DFT results

crystal	case	theory	remark	result
In-Ga-O in the amorphous phase (In:Ga at. ratio 1:5)	O atom (bonded to 1 In and 2 Ga; to 3 Ga without the defect; 2.91 Å from the defect) at an O vacancy holding one H (charge -1; as H on metal; the missing O was bonded to 1 In and 2 Ga; nearest metals In at 1.9 Å, Ga at 2.0 Å, Ga at 2.8 Å, Ga at 3.5 Å and Ga at 3.6 Å)	r2SCAN	such values missed their lab check; a learned potential made the glass; it may ionize in a larger cell; metals trap two of the electrons, and in HSE06 such forms are almost never as stable as charge +1	¹⁷O quadrupolar coupling constant C_Q 5.17 MHz; quadrupolar asymmetry 0.46
Ga-Zn-O in the amorphous phase (Ga:Zn at. ratio 1:1)	O atom (bonded to 2 Ga and 1 Zn; 3.14 Å from the defect) at an O vacancy holding one H (charge -1; as H on metal; the missing O was bonded to 2 Ga and 1 Zn; nearest metals Ga at 1.2 Å, Ga at 1.8 Å, Zn at 2.1 Å, Ga at 3.4 Å and Ga at 3.7 Å)	r2SCAN	such values missed their lab check; a learned potential made the glass; metals trap two of the electrons	¹⁷O quadrupolar coupling constant C_Q 6.20 MHz; quadrupolar asymmetry 0.44
Ga-Zn-O in the amorphous phase (Ga:Zn at. ratio 5:1)	O atom (bonded to 3 Ga; 3.85 Å from the defect) at interstitial H (charge -1; as a hydroxyl; nearest metals Ga at 2.4 Å, Ga at 2.5 Å, Ga at 2.5 Å, Ga at 2.6 Å and Zn at 2.6 Å)	LAK on r2SCAN geometries	such values missed their lab check; a learned potential made the glass; metals trap two of the electrons; includes a lasting rearrangement of the glass	¹⁷O quadrupolar coupling constant C_Q 5.45 MHz
amorphous In-Ga-Zn oxide (In:Ga:Zn = 2:1:1)	O atom (bonded to 2 In and 1 Ga at 1.83 to 2.11 Å), defect-free, quenched sample 8	LAK on r2SCAN geometries	such values missed their lab check; a learned potential made the glass	¹⁷O quadrupolar coupling constant C_Q 4.52 MHz
Ga-Zn-O in the amorphous phase (Ga:Zn at. ratio 2:1)	O atom (bonded to 2 Ga and 1 Zn; 2.85 Å from the defect) at an O vacancy holding one H (charge -1; as H on metal; the missing O was bonded to 2 Ga and 2 Zn; nearest metals Ga at 1.6 Å, Ga at 2.1 Å, Zn at 2.4 Å, Zn at 3.3 Å and Zn at 3.4 Å)	HSE06 on r2SCAN geometries	such values missed their lab check; a learned potential made the glass; metals trap two of the electrons; includes a lasting rearrangement of the glass	¹⁷O quadrupolar coupling constant C_Q 5.63 MHz
amorphous In-Ga-Zn oxide (In:Ga:Zn = 2:1:2)	O atom (bonded to 2 In and 1 Zn; 3.40 Å from the defect) at an O vacancy with one H 3.5 Å away (charge -1; as H on metal; the missing O was bonded to 1 In, 1 Ga and 1 Zn; the metals nearest to the vacant site are Zn at 1.7 Å, In at 1.9 Å, In at 2.4 Å, Zn at 3.3 Å and In at 3.4 Å)	LAK on r2SCAN geometries	such values missed their lab check; a learned potential made the glass; it may ionize in a larger cell; metals trap two of the electrons, and in HSE06 such forms are almost never as stable as charge +1	¹⁷O quadrupolar coupling constant C_Q 4.94 MHz
amorphous In-Ga oxide (In:Ga = 1:1)	O atom (bonded to 2 In and 1 Ga; 2.95 Å from the defect) at an O vacancy (charge +2; the missing O was bonded to 3 In and 1 Ga; nearest metals In at 2.1 Å, Ga at 2.2 Å, In at 2.3 Å, In at 2.6 Å and Ga at 3.4 Å)	r2SCAN	such values missed their lab check; a learned potential made the glass	¹⁷O quadrupolar coupling constant C_Q 5.06 MHz; quadrupolar asymmetry 0.71
amorphous InGaZnO_x (In/Ga/Zn molar ratio 5/1/6)	O atom (bonded to 1 In, 1 Ga and 1 Zn; 2.80 Å from the defect) at interstitial H (charge -1; as H on metal; nearest metals In at 1.8 Å, Ga at 2.2 Å, Zn at 2.6 Å, Zn at 2.7 Å and Ga at 2.9 Å)	LAK on r2SCAN geometries	such values missed their lab check; a learned potential made the glass; usually not the lowest form at this charge; the sign means little, as η is near 1	¹⁷O quadrupolar coupling constant C_Q -4.66 MHz
In-Zn-O in the amorphous phase (In:Zn at. ratio 1:2)	O atom (bonded to 1 In and 3 Zn; 3.65 Å from the defect) at interstitial H (charge -1; as a hydroxyl; nearest metals Zn at 2.5 Å, Zn at 2.5 Å, In at 2.7 Å, In at 2.9 Å and Zn at 3.0 Å)	HSE06 on r2SCAN geometries	such values missed their lab check; a learned potential made the glass; it may ionize in a larger cell; metals trap two of the electrons, and in HSE06 such forms are almost never as stable as charge +1; includes a lasting rearrangement of the glass; the sign means little, as η is near 1	¹⁷O quadrupolar coupling constant C_Q 1.70 MHz
In-Zn-O in the amorphous phase (In:Zn at. ratio 5:1)	O atom (bonded to 3 In; 3.51 Å from the defect) at an O vacancy holding one H (charge -1; as H on metal; the missing O was bonded to 3 In; nearest metals In at 1.9 Å, In at 2.0 Å, In at 3.4 Å, In at 3.5 Å and Zn at 3.5 Å)	HSE06 on r2SCAN geometries	such values missed their lab check; a learned potential made the glass; it may ionize in a larger cell; metals trap two of the electrons, and in HSE06 such forms are almost never as stable as charge +1	¹⁷O quadrupolar coupling constant C_Q 3.22 MHz
amorphous InGaZnO_x (In/Ga/Zn molar ratio 1/2/1)	O atom (bonded to 2 Ga and 1 Zn; 2.82 Å from the defect) at an O vacancy holding one H (charge +1; as H on metal; the missing O was bonded to 1 In, 1 Ga and 1 Zn; nearest metals Ga at 1.8 Å, Zn at 2.3 Å, In at 2.6 Å, Ga at 3.2 Å and Zn at 3.3 Å)	r2SCAN	such values missed their lab check; a learned potential made the glass; the sign means little, as η is near 1	¹⁷O quadrupolar coupling constant C_Q -3.98 MHz; quadrupolar asymmetry 0.95
amorphous In-Ga-Zn oxide (In:Ga:Zn = 10:1:1)	O atom (of a hydroxyl; neighbours In at 2.19 Å (which has 6 O), In at 2.39 Å (6 O), In at 2.42 Å (6 O); H at 0.972 Å; 0.97 Å from the defect) at interstitial H (charge -1; as a hydroxyl; nearest metals In at 2.5 Å, In at 2.6 Å, In at 2.7 Å, In at 2.7 Å and In at 3.0 Å)	HSE06 on r2SCAN geometries	such values missed their lab check; a learned potential made the glass; it may ionize in a larger cell; metals trap two of the electrons, and in HSE06 such forms are almost never as stable as charge +1; includes a lasting rearrangement of the glass; the sign means little, as η is near 1	¹⁷O quadrupolar coupling constant C_Q -5.91 MHz; quadrupolar asymmetry 0.97
In-Ga-O in the amorphous phase (In:Ga at. ratio 1:2)	O atom (bonded to 3 Ga; 2.79 Å from the defect) at an O vacancy (charge 0; the missing O was bonded to 3 Ga; nearest metals Ga at 1.6 Å, Ga at 1.7 Å, Ga at 2.3 Å, Ga at 2.9 Å and Ga at 3.1 Å)	HSE06 on r2SCAN geometries	such values missed their lab check; a learned potential made the glass	¹⁷O quadrupolar coupling constant C_Q 5.71 MHz
amorphous InGaZnO_x (In/Ga/Zn molar ratio 5/1/3)	O atom (bonded to 2 In, 1 Ga and 1 Zn; to 1 In, 1 Ga and 1 Zn without the defect; 3.07 Å from the defect) at an O vacancy (charge +2; the missing O was bonded to 2 In and 2 Zn; nearest metals Zn at 1.8 Å, Zn at 2.0 Å, In at 2.4 Å, In at 2.4 Å and Ga at 3.1 Å)	LAK on r2SCAN geometries	such values missed their lab check; a learned potential made the glass; includes a lasting rearrangement of the glass	¹⁷O quadrupolar coupling constant C_Q 3.00 MHz
amorphous InGaZnO_x (In/Ga/Zn molar ratio 1/4/1)	O atom (bonded to 2 In and 1 Ga at 1.89 to 2.12 Å), defect-free, quenched sample 3	LAK on r2SCAN geometries	such values missed their lab check; a learned potential made the glass	¹⁷O quadrupolar coupling constant C_Q 4.13 MHz
In-Ga-O in the amorphous phase (In:Ga at. ratio 2:1)	O atom (bonded to 2 In and 2 Ga; 2.80 Å from the defect) at an O vacancy holding one H (charge +1; as H on metal; the missing O was bonded to 2 In and 1 Ga; nearest metals Ga at 1.9 Å, In at 2.3 Å, In at 2.6 Å, In at 3.2 Å and In at 3.4 Å)	LAK on r2SCAN geometries	such values missed their lab check; a learned potential made the glass	¹⁷O quadrupolar coupling constant C_Q -3.84 MHz
In-Zn-O in the amorphous phase (In:Zn at. ratio 1:5)	O atom (of a hydroxyl; neighbours Zn at 1.98 Å (which has 4 O), Zn at 2.01 Å (4 O), Zn at 2.07 Å (4 O); H at 0.982 Å; 0.98 Å from the defect) at two interstitial H from a split H2 (charge 0; as one H on metal and a hydroxyl; the metals nearest to either H are Zn at 1.7 Å, Zn at 1.7 Å, Zn at 2.3 Å, Zn at 2.4 Å and Zn at 2.6 Å)	LAK on r2SCAN geometries	such values missed their lab check; a learned potential made the glass	¹⁷O quadrupolar coupling constant C_Q -5.49 MHz; quadrupolar asymmetry 0.55
In2O3 with an amorphous structure	O atom (bonded to 4 In; 3.39 Å from the defect) at an O vacancy with one H 2.6 Å away (charge -1; as H on metal; the missing O was bonded to 4 In; the metals nearest to the vacant site are In at 1.8 Å, In at 2.1 Å, In at 2.3 Å, In at 3.0 Å and In at 3.9 Å)	r2SCAN	such values missed their lab check; a learned potential made the glass; it may ionize in a larger cell; metals trap two of the electrons, and in HSE06 such forms are almost never as stable as charge +1	¹⁷O quadrupolar coupling constant C_Q 2.60 MHz; quadrupolar asymmetry 0.38
In-Zn-O in the amorphous phase (In:Zn at. ratio 1:3)	O atom (bonded to 1 In and 3 Zn; 3.01 Å from the defect) at an O vacancy holding one H (charge +1; as H on metal; the missing O was bonded to 4 Zn; nearest metals Zn at 1.9 Å, Zn at 2.0 Å, Zn at 2.1 Å, Zn at 2.7 Å and Zn at 3.4 Å)	r2SCAN	such values missed their lab check; a learned potential made the glass	¹⁷O quadrupolar coupling constant C_Q -1.91 MHz; quadrupolar asymmetry 0.81
amorphous In-Ga-Zn oxide (In:Ga:Zn = 1:1:4)	O atom (bonded to 1 In, 1 Ga and 2 Zn; 3.22 Å from the defect) at an O vacancy holding one H (charge -1; as H on metal; the missing O was bonded to 1 In and 3 Zn; nearest metals Zn at 1.7 Å, Zn at 1.9 Å, Zn at 2.0 Å, In at 2.4 Å and Zn at 3.6 Å)	r2SCAN	such values missed their lab check; a learned potential made the glass; it may ionize in a larger cell; metals trap two of the electrons, and in HSE06 such forms are almost never as stable as charge +1; includes a lasting rearrangement of the glass	¹⁷O quadrupolar coupling constant C_Q 2.89 MHz; quadrupolar asymmetry 0.75
Ga-Zn-O in the amorphous phase (Ga:Zn at. ratio 1:2)	O atom (bonded to 4 Zn; 3.35 Å from the defect) at interstitial H (charge +1; as a hydroxyl; nearest metals Zn at 2.3 Å, Zn at 2.5 Å, Ga at 2.6 Å, Zn at 2.8 Å and Ga at 2.9 Å)	LAK on r2SCAN geometries	such values missed their lab check; a learned potential made the glass; includes a lasting rearrangement of the glass	¹⁷O quadrupolar coupling constant C_Q 2.28 MHz
amorphous InGaZnO_x (In/Ga/Zn molar ratio 1/1/2)	O atom (bonded to 1 In and 2 Ga; 3.48 Å from the defect) at an O vacancy (charge 0; the missing O was bonded to 2 Ga and 1 Zn; nearest metals Zn at 1.5 Å, Ga at 1.8 Å, Ga at 2.1 Å, Zn at 3.1 Å and Zn at 3.3 Å)	r2SCAN	such values missed their lab check; a learned potential made the glass; includes a lasting rearrangement of the glass	¹⁷O quadrupolar coupling constant C_Q 5.48 MHz; quadrupolar asymmetry 0.55
amorphous InGaZnO_x (In/Ga/Zn molar ratio 3/2/1)	O atom (bonded to 2 In and 2 Ga; 2.54 Å from the defect) at an O vacancy (charge 0; the missing O was bonded to 3 In and 1 Ga; nearest metals In at 1.9 Å, In at 2.1 Å, In at 2.4 Å, Ga at 2.4 Å and Ga at 3.7 Å)	HSE06 on r2SCAN geometries	such values missed their lab check; a learned potential made the glass; it may ionize in a larger cell	¹⁷O quadrupolar coupling constant C_Q -3.53 MHz
Ga2O3 with an amorphous structure	O atom (bonded to 3 Ga; 3.16 Å from the defect) at interstitial H (charge -1; as H on metal; nearest metals Ga at 1.6 Å, Ga at 1.8 Å, Ga at 2.8 Å, Ga at 2.8 Å and Ga at 3.0 Å)	r2SCAN	such values missed their lab check; a learned potential made the glass; usually not the lowest form at this charge; includes a lasting rearrangement of the glass	¹⁷O quadrupolar coupling constant C_Q 6.00 MHz; quadrupolar asymmetry 0.34
amorphous In-Ga oxide (In:Ga = 3:1)	O atom (bonded to 1 In and 2 Ga; 1.92 Å from the defect) at interstitial H (charge +1; as a hydroxyl; nearest metals Ga at 2.2 Å, In at 2.6 Å, In at 2.6 Å, In at 2.7 Å and In at 2.7 Å)	r2SCAN	such values missed their lab check; a learned potential made the glass	¹⁷O quadrupolar coupling constant C_Q 4.74 MHz; quadrupolar asymmetry 0.75
a-InGaZnO4 model prepared by cooling at 3 K/ps	O atom (bonded to 2 Ga and 2 Zn; 3.67 Å from the defect) at interstitial H (charge +1; as a hydroxyl; nearest metals Ga at 2.4 Å, Zn at 2.5 Å, In at 2.9 Å, Zn at 3.0 Å and Ga at 3.3 Å)	HSE06 on r2SCAN geometries	such values missed their lab check; a learned potential made the glass; the sign means little, as η is near 1	¹⁷O quadrupolar coupling constant C_Q 3.40 MHz
amorphous InGaZnO_x (In/Ga/Zn molar ratio 2/1/3)	O atom (bonded to 4 Zn; 3.24 Å from the defect) at an O vacancy (charge 0; the missing O was bonded to 2 In and 1 Zn; nearest metals In at 1.7 Å, In at 2.2 Å, Zn at 2.4 Å, In at 3.0 Å and In at 3.1 Å)	r2SCAN	such values missed their lab check; a learned potential made the glass	¹⁷O quadrupolar coupling constant C_Q 2.91 MHz; quadrupolar asymmetry 0.55
amorphous InGaZnO_x (In/Ga/Zn molar ratio 4/2/3)	O atom (bonded to 3 In and 1 Zn; 3.07 Å from the defect) at an O vacancy holding one H (charge -1; as H on metal; the missing O was bonded to 1 In, 1 Ga and 2 Zn; nearest metals Zn at 1.6 Å, Ga at 1.7 Å, Zn at 2.0 Å, In at 2.6 Å and Zn at 3.2 Å)	LAK on r2SCAN geometries	such values missed their lab check; a learned potential made the glass; it may ionize in a larger cell; metals trap two of the electrons, and in HSE06 such forms are almost never as stable as charge +1	¹⁷O quadrupolar coupling constant C_Q 2.55 MHz
amorphous In-Ga-Zn oxide (In:Ga:Zn = 4:1:1)	O atom (bonded to 3 In; 2.83 Å from the defect) at an O vacancy (charge +2; the missing O was bonded to 2 In and 1 Ga; nearest metals In at 2.5 Å, Ga at 2.6 Å, In at 2.6 Å, In at 3.2 Å and In at 3.5 Å)	r2SCAN	such values missed their lab check; a learned potential made the glass	¹⁷O quadrupolar coupling constant C_Q 4.71 MHz; quadrupolar asymmetry 0.63
amorphous In-Ga-Zn oxide (In:Ga:Zn = 1:3:6)	O atom (bonded to 1 In, 1 Ga and 2 Zn at 1.85 to 2.21 Å), defect-free, quenched sample 8	LAK on r2SCAN geometries	such values missed their lab check; a learned potential made the glass	¹⁷O quadrupolar coupling constant C_Q 2.40 MHz
amorphous InGaZnO_x (In/Ga/Zn molar ratio 3/1/1)	O atom (bonded to 1 In, 1 Ga and 2 Zn; 2.75 Å from the defect) at an O vacancy with one H 2.7 Å away (charge -1; as H on metal; the missing O was bonded to 2 In and 1 Ga; the metals nearest to the vacant site are In at 1.5 Å, Ga at 1.7 Å, In at 2.9 Å, Zn at 3.2 Å and In at 3.3 Å)	HSE06 on r2SCAN geometries	such values missed their lab check; a learned potential made the glass; metals trap two of the electrons, and in HSE06 such forms are almost never as stable as charge +1; includes a lasting rearrangement of the glass	¹⁷O quadrupolar coupling constant C_Q 3.30 MHz
amorphous InGaZnO_x (In/Ga/Zn molar ratio 2/3/1)	O atom (bonded to 1 In, 1 Ga and 1 Zn; 3.76 Å from the defect) at an O vacancy holding one H (charge +1; as H on metal; the missing O was bonded to 1 In, 2 Ga and 1 Zn; nearest metals Ga at 2.0 Å, Zn at 2.1 Å, In at 2.3 Å, Ga at 2.4 Å and Ga at 3.4 Å)	r2SCAN	such values missed their lab check; a learned potential made the glass; includes a lasting rearrangement of the glass	¹⁷O quadrupolar coupling constant C_Q 4.77 MHz; quadrupolar asymmetry 0.21